{"formula": "Ta2C", "sg": "P-3m1", "case": "O_i, minimum-energy configuration, O uptake from O2 gas", "xc": "PBEsol on rescaled r2SCAN geometries", "remark": "not checked against measurements", "energy of solution ΔE_sol (ZPE not included) [eV]": -2.43, "ΔE_sol (with r2SCAN ZPE correction) [eV]": -2.40}
{"formula": "Zn2SiO4 in the amorphous state", "case": "reaction Zn-O + NH3 → Zn-NH2 + H-O of one molecule with one Zn-O bond, at a representative 2.07 Å Zn–O bond, with the attacked Zn coordinated by 4 O, and the leaving O by 1 Si and 3 Zn at 98°, 113° and 121° to that bond", "xc": "PBE0-D3(BJ) on r2SCAN+rVV10 geometries", "remark": "a learned potential made the glass", "calculated Γ-point band gap of the cell before the molecule is introduced [eV]": 4.84, "calculated Γ-point electronic gap of the cell in the initial state (molecule in place, not yet reacted) [eV]": 4.79, "calculated HOMO–LUMO gap of the transition-state cell at Γ [eV]": 4.40, "calculated Eg(Γ) of the product cell [eV]": 4.27}
{"formula": "dissociation of [GeF(H2O)2]⁺ into [GeF(OH)(H2O)] and H⁺ in aqueous solution", "xc": "ωB97M-V/SMD//B3LYP-D4 with 12 explicit outer waters", "remark": "this method missed its lab check; the method's mean absolute error on like measurements is 1.6 log units", "−log₁₀ Ka (T = 25 °C)": 0.4, "standard reaction Gibbs energy at 25 °C [kJ/mol]": 2.2}
{"formula": "a single Na adatom on Ru(0001), with a full layer of H in fcc hollows", "xc": "r2SCAN+rVV10", "remark": "this method missed its lab check on barriers", "minimum activation energy for surface diffusion by hopping [eV]": 0.111}
{"formula": "TiSi2(001) (Strukturbericht C54, clean surface)", "case": "surface Si atom (bonded to 4 Ti, and to Si of the adsorbate; 0.1 Å above the adsorbate-free surface's top heavy atom) beside reacted SiMe3(OMe) (split into C3H9Si (on Si and Ti) and CH3O (on Ti)), adsorbed at a surface density of 0.64 × 10¹⁴ per cm²", "xc": "PBEsol ΔSCF on r2SCAN+rVV10 geometries", "remark": "its lab check passed, but had no case like this; the thin slab distorts; the surface is metastable, as it has a lower form; other products may be lower", "Si 2p3/2 core-level binding energy (CLBE, Fermi-level reference, aligned to one measured peak) [eV]": 99.35, "Si 2p3/2 chemical shift referenced to the substrate's own Si 2p3/2 line [eV]": 0.19}
{"formula": "diamond cubic Si", "case": "Zn_Si-Ni_i pair, charge -1, spin 1/2, about Cs symmetry, nucleus: Si with 4 Si at 2.33 to 2.45 Å and 1 Ni at 2.34 Å, 2.34 Å from the atom with the most spin, mean of 2 alike", "xc": "r2SCAN on HSE06 geometries", "remark": "the isotropic part lacks core polarization", "²⁹Si isotropic hf coupling (Axx + Ayy + Azz)/3 [MHz]": 19.1, "anisotropic HF interaction constant b for ²⁹Si (defined by A∥ = a + 2b) [MHz]": 1.15}
{"formula": "initially bare W(110), then modified (added O: 21.2 per nm²)", "case": "recoil ejection of O from the surface, kick along the outward normal to the O atom, which has 1 O-W bond to the surface and is outermost, 0.85 nm² cell at 0 K", "xc": "r2SCAN molecular dynamics", "remark": "not checked against measurements", "estimated residual outward kinetic energy of O after escape, for a recoil energy of 9.18 eV [eV]": 0.14, "estimated residual outward kinetic energy of O after escape, for a recoil energy of 11.61 eV [eV]": 2.98}
{"formula": "monoclinic HfO2", "sg": "P21/c", "case": "Sc_Hf-Li_i pair, charge +1, spin 1/2, about C1 symmetry, nucleus: O with 1 Li at 2.14 Å, 1 Sc at 2.19 Å and 2 Hf at 2.21 to 2.27 Å, with the most spin", "xc": "r2SCAN on HSE06 geometries", "remark": "in a test radical the isotropic part was over 25% off the all-electron value", "isotropic ¹⁷O HFCC [MHz]": -79.6, "uniaxial hyperfine constant b of the oxygen-17 nucleus (A∥ = a + 2b) [MHz]": -100}